First-principles data

YB3O6 in Cccm / r²SCAN+rVV10 / formation energy -2.91 eV atom⁻¹
Ta2In5La5Sr4O24 in P-1 / r²SCAN / formation energy -2.97 eV atom⁻¹